Task: estimate the HSEsol result for tetragonal InBiO₂ [P4mm, No. 99].
Answer: calculated E_gap 0.7 eV